Simulation summary

| Crystal | Symmetry | Case | Method | Result |
|---|---|---|---|---|
| Pd4NiCuSn2 | Pmmm, no. 47 | Ag on the Ni site, sublattice concentration 1/4 | r2SCAN+rVV10 | N(E) within ~0.4 eV of EF 0.399 states/eV per atom |
| K4H3F | Pm-3m, no. 221 | S on the F site, sublattice concentration 1/4 | WC | net spin magnetisation per cell 1 Bohr magnetons; maximum site-projected spin moment 0.519 Bohr magnetons |